AuTlPb in F$\bar{4}$3m, cubic by DFT-PBEsol => volume 26.8 Å³ per atom